Computed values

According to LDA, a (100)-oriented surface of orthorhombic ordered Zr<sub>0.5</sub>Ti<sub>0.5</sub>Si (space group Pmn2<sub>1</sub>, No. 31) (9.2 Å film) has a surface formation energy of 2.26 J m-2.

According to PBEsol, a (001)-oriented surface of orthorhombic hafnium palladium silicide (HfPdSi) (space group Pnma, No. 62) (3.8 Å film) has a surface formation energy of 2.42 J m-2.

According to PW91, the (11-20) surface of CdZnSe2 (space group P3m1) (8.3 Å film) (remark: doubtful: it includes the strain energy of another functional's geometry) has a surface formation energy of 0.21 J m-2.

At the PET-OMat-S (machine-learned potential) level, a (110)-oriented surface of fcc Th (5.3 Å film) shows a surface formation energy of 1.13 J m-2.

At the MACE-MPA-0 (machine-learned potential) level, a (001)-oriented surface of HT-clinoenstatite MgSiO<sub>3</sub> (7.4 Å film) shows a surface formation energy of 1.23 J m-2.

At the PET-OMat-S (machine-learned potential) level, a (110)-oriented surface of cubic Nb-Ru-Al compound NbRu<sub>2</sub>Al (space group Fm-3m, No. 225) (4.4 Å film) shows a surface formation energy of 2.40 J m-2.

At the rigid-ion Morse (force field) level, a (010)-oriented surface of brookite (TiO<sub>2</sub>) (9.3 Å film) shows a surface formation energy of 2.01 J m-2. Experiment gives TiO2 (brookite, Pbca) a mean surface energy of 1 J/m² (calorimetry).

According to LDA, a (11-20)-oriented surface of rhombohedral Si<sub>2</sub>CGe (space group R3m, No. 160) (6.8 Å film) has a surface formation energy of 0.91 J m-2.

At the PBE level, a (100)-oriented surface of monoclinic ruthenium cobalt silicide (RuCoSi<sub>2</sub>) (space group P2<sub>1</sub>, No. 4) (13.7 Å film) (remark: doubtful: it includes the strain energy of another functional's geometry) shows a surface formation energy of 2.40 J m-2.

At the PET-OMat-S (machine-learned potential) level, a (0001)-oriented surface of hexagonal platinum silicide (Pt<sub>2</sub>Si<sub>3</sub>) (space group P6<sub>3</sub>/mmc, No. 194) (18.1 Å film) shows a surface formation energy of 1.05 J m-2.

At the CHGNet 0.3.0+D3(BJ) (machine-learned potential) level, a (010)-oriented surface of orthorhombic ordered Hf<sub>0.5</sub>Zr<sub>0.5</sub>O<sub>2</sub> (space group Pmmn, No. 59) (5.4 Å film) shows a surface formation energy of 1.71 J m-2.

According to PBEsol, the (010) surface of Zr6CN5 (space group Cmmm) (20.6 Å film) has a surface formation energy of 1.46 J m-2.

According to optB88-vdW, the (010) surface of WMo (space group Cmmm) (9.0 Å film) (remark: doubtful: it includes the strain energy of another functional's geometry) has a surface formation energy of 3.24 J m-2.

According to PBEsol, a (311)-oriented surface of Nb (5.5 Å film) has a surface formation energy of 2.80 J m-2. In the lab, Nb (Im-3m) shows a mean surface energy of 2.1 J/m² (high temperature, printed temperature unit doubtful).

According to PBEsol, a (100)-oriented surface of tetragonal NbGeSb (space group P4/nmm, No. 129) (9.2 Å film) has a surface formation energy of 1.66 J m-2.

At the PBEsol level, a (010)-oriented surface of C54 TiSi<sub>2</sub> (4.1 Å film) shows a surface formation energy of 2.18 J m-2.

At the PET-MAD-S 1.6 (machine-learned potential) level, a (10-10)-oriented surface of hexagonal close-packed Ag (9.9 Å film) shows a surface formation energy of 0.95 J m-2. Experiment gives Ag (Fm-3m) a mean surface energy of 1.13 J/m².

According to PET-MAD-S 1.6 (machine-learned potential), a (001)-oriented surface of orthorhombic tantalum iron phosphide (TaFeP) (space group Pnma, No. 62) (6.9 Å film) has a surface formation energy of 3.08 J m-2.

According to PET-MAD-S 1.6+D3(BJ) (machine-learned potential), a (11-20)-oriented surface of rhombohedral ordered ZnS<sub>0.5</sub>Te<sub>0.5</sub> (space group R3m, No. 160) (4.1 Å film) has a surface formation energy of 0.39 J m-2.

According to RPBE, a (100)-oriented surface of orthorhombic ZnCl<sub>2</sub> (12.8 Å film) (remark: doubtful: it includes the strain energy of another functional's geometry) has a surface formation energy of 0.23 J m-2.

According to PBE, a (100)-oriented surface of tetragonal barium platinum silicide (BaPtSi<sub>3</sub>) (space group I4mm, No. 107) (6.6 Å film) (remark: doubtful: it includes the strain energy of another functional's geometry) has a surface formation energy of 0.78 J m-2.

At the LDA level, a (11-20)-oriented surface of rhombohedral hafnium tantalum carbide (HfTaC<sub>2</sub>) (space group R-3m, No. 166) (6.3 Å film) shows a surface formation energy of 3.96 J m-2.

According to MEAM (force field), a (11-20)-oriented surface of hexagonal Ni-Pt compound NiPt (space group P-6m2, No. 187) (9.4 Å film) has a surface formation energy of 2.03 J m-2.

At the AM05 level, the (010) surface of NiCuAl (space group Imm2) (8.3 Å film) (remark: doubtful: it includes the strain energy of another functional's geometry) shows a surface formation energy of 2.31 J m-2.

According to PBEsol, a (010)-oriented surface of monoclinic Cu-Al compound Cu<sub>3</sub>Al (space group P2<sub>1</sub>/m, No. 11) (8.1 Å film) has a surface formation energy of 1.74 J m-2.

According to PBE, a (100)-oriented surface of monoclinic Zr-Pt-Zn compound Zr<sub>4</sub>PtZn (space group C2/m, No. 12) (5.4 Å film) (remark: doubtful: it includes the strain energy of another functional's geometry) has a surface formation energy of 2.22 J m-2.

At the PBEsol level, a (100)-oriented surface of tetragonal copper tin oxide (CuSnO<sub>2</sub>) (space group I4mm, No. 107) (7.7 Å film) shows a surface formation energy of 0.58 J m-2.

At the PET-OMAD-S (machine-learned potential) level, a (100)-oriented surface of tetragonal hafnium zinc silicide (Hf<sub>4</sub>ZnSi) (space group I422, No. 97) (6.6 Å film) shows a surface formation energy of 2.28 J m-2.

According to PBE, a (010)-oriented surface of CdSb-type ZnSb (3.9 Å film) has a surface formation energy of 0.28 J m-2.

According to r2SCAN, a (010)-oriented surface of monoclinic MgSc<sub>2</sub>GeO<sub>6</sub> (space group P2<sub>1</sub>/c, No. 14) (5.3 Å film) has a surface formation energy of 1.47 J m-2.

According to r2SCAN, the (11-20) surface of TlBi2 (space group P6/mmm) (5.8 Å film) (remark: doubtful: it includes the strain energy of another functional's geometry) has a surface formation energy of 0.18 J m-2.

According to PBEsol, a (110)-oriented surface of cubic rubidium sodium titanium fluoride (RbNaTiF<sub>6</sub>) (space group F-43m, No. 216) (12.0 Å film) (remark: doubtful: it includes the strain energy of another functional's geometry) has a surface formation energy of 0.28 J m-2.